Computed values

formula  symmetry  case  theory  remark  result
Mn5Fe2Ni7  #123  +2.4% biaxial strain in the (001) plane  PBEsol+DMFT  -  theoretical energy gap 0.00 eV
Ca2SnGeO6  I4/m  on the lattice of Ca2TiGeO6  DFT-r2SCAN  -  median optical excitation energy 10.27 eV
CoCu2Sn4  #12  -  BEEF-vdW  doubtful: it includes the strain energy of another functional's geometry  ΔEf 0.02 eV atom⁻¹
VSn4S10  #164  -  DFT (LDA)  -  electronic DOS in a window of about ±0.4 eV centered on the Fermi energy 0.218 states/eV per atom; spin polarization P close to the Fermi level 71.14 %; maximum spin magnetic moment on a single atom 1.121 μB
V3Re4  #148  -  PET-OMAD-S (machine-learned potential)  -  incompressibility 288 GPa
Au4Ag4Cd  #139  -  DFT-r2SCAN  -  density ρ 13.93 g/cc; ⟨dNN⟩ 2.901 Å; lattice parameter along the a axis 8.782 Å; lattice parameter c 4.117 Å; ⟨dNN⟩ (Cd site, 12-fold coordination) 2.933 Å
Nb5MoMn4  P4/mmm  -  DFT-PBEsol  -  density ρ 9.012 g/cc; ⟨dNN⟩ 2.645 Å; lattice parameter along the a axis 3.063 Å; lattice parameter c 15.33 Å; ⟨dNN⟩ (Mo site, 8-fold coordination) 2.713 Å
Ag2Zn2AlGaSe6  #1  -  TASK  -  theoretical energy gap 1.50 eV